Calculated properties

compound & case & method & remark & stable charge with the Fermi level at the VBM of GaAs [e] & stable charge with the Fermi level at the CBM of GaAs [e] \\
\hline
interstitial H near the pseudomorphic Al$_{0.25}$Ga$_{0.75}$As/GaAs(001) interface & 0.1 Å into the GaAs from interface 1, bonded to 1 As + 1 Ga at charge +1, bonded to 1 Ga at charge -1 & TASK & one site in one model; shallow levels aren't counted & 1 & -1 \\